Calculated properties

With ωB97M-V//ωB97X-D3(BJ), we obtain for the gas-phase silylation HfF4 + Si2H6 → Hf(SiH3)F3 + SiH3F (remark: not checked against measurements) a H(products) − H(reactants) at 298 K of 91.0 kJ/mol, a free enthalpy of reaction ΔrG at 100 °C and 1 bar of 84.5 kJ/mol, a free enthalpy of reaction ΔrG at 200 °C and 1 bar of 83.4 kJ/mol, a free enthalpy of reaction ΔrG at 300 °C and 1 bar of 82.5 kJ/mol and a free enthalpy of reaction ΔrG at 400 °C and 1 bar of 81.7 kJ/mol.
Calculations on an O atom (bonded to 1 In and 2 Ga; 2.62 Å from the defect) at interstitial H (charge -1; as a hydroxyl; nearest metals Zn at 2.5 Å, Ga at 2.6 Å, In at 2.8 Å, In at 2.9 Å and In at 3.0 Å) in non-crystalline In–Ga–Zn oxide with [In]:[Ga]:[Zn] = 2:3:1 with HSE06 on r²SCAN geometries (remark: such values missed their lab check; a learned potential made the glass; metals trap two of the electrons, and in HSE06 such forms are almost never as stable as charge +1; includes a lasting rearrangement of the glass) yield a nuclear quadrupole coupling constant C_Q of ¹⁷O of 5.07 MHz.
Calculations on the gas-phase dissociation GeCl2(OEt)⁻ → GeCl(OEt) + Cl⁻ with ωB97M-V//ωB97X-D3(BJ) (remark: not checked against measurements) yield a fragmentation energy at 0 K of 1.77 eV.
Calculations on an adlayer of CH2CHCH2 on Co/Si-terminated CoSi(100) (1.17 nm² cell) with optB88-vdW//rev-vdW-DF2 (remark: not checked against measurements; lies above a mixture of thinner and denser layers in rev-vdW-DF2) yield a ΔEf per adsorbate at 6.0 nm^-2 vs. CH₄(g) and H₂(g), mean of 2.77 eV.